{"formula": "SiO₂-capped Si₀.₇₅Ge₀.₂₅(110) pseudomorphically strained to silicon", "case": "Si atom (bonded to 1 F at 1.58 Å and 3 O at 1.60 to 1.61 Å; bonded to the added F; 5.9 Å into the amorphous SiO2 from the interface) at an O dangling bond (backed by one Si) with F in place of the O (charge 0; 5.8 Å into the amorphous SiO2 from the interface) in a stack", "xc": "HSE06", "remark": "one small model of the interface", "ground-state IAO charge of Si [e]": 1.91}
{"formula": "amorphous In-Zn oxide (In:Zn = 1:1)", "case": "In atom (bonded to 6 O; 2.90 Å from the defect) at interstitial H (charge -1; as a hydroxyl; nearest metals In at 2.5 Å, In at 2.5 Å, In at 2.7 Å, Zn at 2.8 Å and In at 2.9 Å)", "xc": "r²SCAN", "remark": "such values missed their lab check, which had only other elements; a learned potential made the glass; it may ionize in a larger cell; metals trap two of the electrons, and in HSE06 such forms are almost never as stable as charge +1", "nuclear quadrupole interaction constant C_Q(¹¹⁵In) [MHz]": 185, "asymmetry parameter of the nuclear quadrupole interaction": 0.59}
{"formula": "NH3 adsorbed on Rh(111) precovered with 1.3 hfac per nm²", "case": "1.57 nm² cell, hfac: hexafluoroacetylacetonate", "xc": "RPBE//rev-vdW-DF2", "remark": "the same calculation in rev-vdW-DF2 missed its lab check on clean surfaces", "adsorbate binding energy (negative = attractive) [eV]": -0.99}
{"formula": "C on Si's site with added F near the interface of SiO2 on the polar faces of 4H-SiC", "case": "3.2 Å into the 4H-SiC from interface 1, the Si face, (0001), of 4H-SiC against SiO2", "xc": "HSE06", "remark": "one site in one model", "total spin magnetic moment (q = +3) [Bohr magnetons]": 0.00}
{"formula": "surface reaction WF₆(ads) + AlH₃(ads) → WF₅(ads) + AlH₃F(ads) on W(110)", "xc": "RPBE//rev-vdW-DF2", "remark": "an adsorbed state has a lower form, perhaps behind a barrier; the path may rise further; only an estimate, as no saddle converged", "Ea relative to separately adsorbed reactants [eV]": 0.28}
{"formula": "acetic acid adsorbed on hydroxylated monoclinic ZrO2(-111), with 2.3 terminal OH, 2.3 bridging OH and 2.3 H2O per nm²", "case": "coverage 0.75 per nm², reacted: split into C2H3O2 (on Zr) and H (on O), 1 O-H bond opened", "xc": "HSE06-D3//r2SCAN+rVV10", "remark": "not checked against measurements; other products may be lower", "reaction energy for chemisorption from the gas, with reaction at the surface (negative = exothermic) [eV]": -1.83}
{"formula": "NH₂/NH-terminated β-Si₃N₄(0001) with 6.0 NH₂ nm⁻² and 6.0 NH nm⁻²", "case": "surface N atom (bonded to H and Si, and to Sb of the adsorbate; accepting an H bond from N, donating an H bond to N; level with the adsorbate-free surface's top heavy atom) beside the adsorbed product of the step N-H* + Sb(NMe2)3 → N-Sb(NMe2)2* + HNMe2, coverage 0.67 per nm²", "xc": "r2SCAN ΔSCF on r2SCAN+rVV10 geometries", "remark": "its lab check passed, but had no case like this; the product may have lower forms", "ΔBE_initial(N 1s) vs. substrate peak [eV]": 0.65}
{"formula": "MoP", "sg": "P-6m2", "case": "free-standing 1.11 nm thick (0001) film, 7 atomic layers, both faces Mo-terminated, with 5.5 Cl atoms/nm² adsorbed in an ordered layer on the top face", "xc": "RPBE on rescaled r2SCAN geometries", "remark": "not checked against measurements; the adsorbed atoms are so close that they probably repel and overlap", "surface binding energy per adsorbed Cl atom with respect to ½ Cl₂ (negative if favourable, not ZPE-corrected) [eV]": -2.73}
{"formula": "Al diffusion along the Σ17 (530)[001] symmetric tilt grain boundary in bcc Mo", "xc": "RPBE", "remark": "the same calculation in r2SCAN missed its lab check", "migration energy of the substitutional aluminum–molybdenum vacancy complex along [001] [eV]": 1.33, "migration energy of the substitutional aluminum–molybdenum vacancy complex along [35̄0] [eV]": 1.48, "migration energy of the Al interstitial or interstitialcy along [001] [eV]": 1.25}
{"formula": "AlN", "sg": "P63mc", "case": "ordered alloy with Be on 1 of 8 Al sites, wurtzite structure, neutral Al7BeN8 cell of symmetry P3m1, in tension along [0001], other stresses relaxed", "xc": "r²SCAN", "remark": "the cell distorts with no load, and only one orientation of that was followed", "stored elastic energy at 1% elongation [meV/atom]": 0.7, "stored elastic energy at 2.5% elongation [meV/atom]": 4.8, "stored elastic energy at 5% elongation [meV/atom]": 19.7, "stored elastic energy at 12.5% elongation [meV/atom]": 123.6}
{"formula": "bare Ta(110)", "case": "etch step CH3F(g) → CH3 (on 3 Ta) + F (on 3 Ta) (CH3F breaking its C-F bond), 1.23 nm² cell", "xc": "transition-state theory on r2SCAN+rVV10", "remark": "not checked against measurements", "log10 of the rate per vacant site in s⁻¹ for barrier crossing from the gas phase, 1 Torr and 25 °C": 3.9, "log10 of the rate per vacant site in s⁻¹ for barrier crossing from the gas phase, 1 Torr and 250 °C": 3.6, "log10 of the rate per vacant site in s⁻¹ for barrier crossing from the gas phase, 1 Torr and 600 °C": 3.8, "lg(k/s⁻¹) at 25 °C, reactant already adsorbed": 7.0, "lg(k/s⁻¹) at 250 °C, reactant already adsorbed": 9.7, "lg(k/s⁻¹) at 600 °C, reactant already adsorbed": 11.2}
{"formula": "single In adatom on clean GaN(101̄0)", "xc": "r2SCAN+rVV10", "remark": "this method missed its lab check on barriers; the search for paths was incomplete; a saddle lies slightly off the traced path", "activation energy for surface diffusion by hopping, second-lowest-barrier direction [eV]": 0.949}
{"formula": "layered hexagonal phase of AlN containing strontium at 12.5% and titanium at 12.5% of the cation sites, constrained to stay flat", "case": "stress-free, one quasi-random Al36Sr6Ti6N48 cell", "xc": "r2SCAN+rVV10", "effective coordination number of Al": 4.5, "average bond length of Al [angstrom]": 1.965, "effective coordination number of Ti": 4.5, "average bond length of Ti [angstrom]": 1.994, "effective coordination number of Sr": 4.9, "average bond length of Sr [angstrom]": 2.390}
{"formula": "hydrolytic splitting of the Ge–Ge bond of the Ge model cluster Ge(GeH₃)₃-GeH₃ in water with the help of H₃PO₄", "case": "3 further explicit waters, etchant at 1 mol/L, direct path with no adduct", "xc": "LC-ωPBE-D3(BJ)/SMD//B3LYP-D4", "remark": "this method missed its lab check; ωB97M-V's barriers for Ge and SiGe are far above those from measured etch rates", "Gibbs free energy barrier at 25 °C (largest rise from the reactants or any preceding minimum) [kJ/mol]": 189.7, "log10 of the per-bond transition state theory rate in s⁻¹ at 25 °C in 1 M etchant": -20.4}
{"formula": "adsorbate-free InAs(110)", "case": "etch step *InCl2 + Cl2(g) → *InCl2-Cl + Cl (on 1 As) (Cl2 splitting its Cl-Cl bond; once the site has reacted with 2 Cl2), 1.57 nm² cell", "xc": "RPBE//r2SCAN+rVV10", "remark": "not checked against measurements; a higher saddle may lie on the way; a lower path may exist; the saddle covers only a later part of the step; the saddle may be that of another motion", "activation energy Ea, referenced to the adsorbed state [eV]": 0.14, "transition-state energy vs. reactants at infinite separation [eV]": 0.00}
{"formula": "Ir", "sg": "Fm3̄m, No. 225", "case": "randomly distributed substitutional Nb on Ir sites, 2.9 per 100 lattice sites, atoms at rest, averaged over directions", "xc": "PBEsol + Kubo-Greenwood", "remark": "spin-orbit coupling, which is left out, would probably raise it", "residual resistivity ρ0 [micro-ohm cm]": 7.2, "concentration-normalised residual resistivity of the defects [μΩ cm per % of sites]": 2.5}
{"formula": "quartz (SiO₂)", "sg": "P3₂21, No. 154", "case": "Ga-Zr pair (Ga_Si–Zr_Si), charge 0, spin 1/2, about C1 symmetry, nucleus: Si with 4 O at 1.60 to 1.62 Å, 4.18 Å from the atom with the most spin", "xc": "HSE06", "remark": "HSE06, which gave the structure, may spread the hole too far; the isotropic part lacks core polarization", "isotropic ²⁹Si hyperfine parameter A_iso [MHz]": -0.26, "²⁹Si anisotropic hyperfine parameter b (with A∥ = a + 2b) [MHz]": -0.23}
{"formula": "F/Au(100) with 5.9 F atoms nm⁻² adsorbed on the originally clean surface", "case": "reaction HF(g) → F(surface) + 1/2 H2(g), 1.34 nm² cell", "xc": "RPBE//r2SCAN+rVV10", "remark": "r2SCAN+rVV10 missed its lab check", "ΔEr averaged over coverage from 0 to this value [eV]": 1.16}
{"formula": "aqueous reaction HOOCCOOH + Zr(OH)3(OZr(OH)3) → Zr(OH)3(OC(O)(C(O)(OH))) + Zr(OH)4", "case": "undissociated molecules at 1 mol/L in pure water, no explicit solvent", "xc": "DLPNO-CCSD(T)/CBS//B3LYP-D4 plus ωB97M-V/SMD solvation", "remark": "checked against only a few measurements", "Gibbs free energy of reaction at 25 °C [kJ/mol]": 3.9}
{"formula": "In-Ga-Zn oxide (amorphous, 3:1:1 metal atomic ratio)", "case": "Ga atom (with a share of the trapped electrons; neighbours O at 1.89, 1.89 and 1.93 Å; nearest metal Ga at 2.45 Å; 4.5 Å from the defect) at interstitial H (charge -1; as a hydroxyl; nearest metals Zn at 2.5 Å, In at 2.6 Å, In at 2.6 Å, Ga at 2.6 Å and In at 2.9 Å)", "xc": "LAK on r2SCAN geometries", "remark": "such values missed their lab check; a learned potential made the glass; metals trap two of the electrons, and in HSE06 such forms are almost never as stable as charge +1; includes a lasting rearrangement of the glass", "⁷¹Ga quadrupolar coupling constant C_Q [MHz]": -17.3, "asymmetry parameter of the nuclear quadrupole interaction": 0.38}
{"formula": "gas-phase reaction SiCl(CH₃)₃ + HBr → SiBr(CH₃)₃ + HCl", "xc": "r2SCAN-D4//ωB97X-D3(BJ)", "remark": "the same calculation in ωB97M-V missed its lab check on activation energies", "enthalpy of the singlet transition state relative to the separated reactants at 298 K [kJ/mol]": 127.7}
{"formula": "amorphous indium-gallium oxide (3:1 In:Ga)", "case": "O atom (neighbours In at 2.03 Å (which has 6 O), In at 2.09 Å (5 O), In at 2.16 Å (6 O)), defect-free, quenched sample 7, 1 eV broadening, energy scale calibrated to ZnO's measured peak", "xc": "r2SCAN with a full core hole", "remark": "not checked against measurements; a learned potential made the glass", "O K-edge absorption intensity at the top of peak 1 of 3 (as a cross section) [Mb]": 1.13, "absolute height of the 2nd of 3 peaks in the oxygen K-edge absorption spectrum [Mb]": 0.75, "oxygen K-edge X-ray absorption cross section at peak 3 of 3 [Mb]": 0.44}
{"formula": "reaction Ru(cyclo[C(CH2CH2)CHCHCHCH])(EtCp)* → Ru(EtCp)* + cyclo[C(CH2CH2)CHCHCHCH]* on Ru(10-11)", "xc": "harmonic transition-state theory on RPBE//rev-vdW-DF2", "remark": "an adsorbate's ring lies on the surface, and has nearly left its metal", "log10 of the forward rate constant in s⁻¹ at 200 °C": 10.7, "log10 of the forward rate constant in s⁻¹ at 300 °C": 11.1, "log10 of the forward rate constant in s⁻¹ at 400 °C": 11.4}
{"formula": "gas-phase insertion reaction of SiHCl with Ta(CH₃)₃Cl₂ giving Ta(SiHClCH₃)(CH₃)₂Cl₂", "xc": "ωB97X-D3(BJ)", "distance in the product between the formerly bonded Ta and C atoms [angstrom]": 3.98, "Ta-C Mayer BO (cleaved bond, product)": 0.00, "r(Ta–Si) for the bond formed in the product [angstrom]": 2.58, "Ta–Si Mayer bond order in the product (new bond)": 0.91, "r(Si–C) for the bond formed in the product [angstrom]": 1.86, "Si–C Mayer bond order in the product (new bond)": 1.15}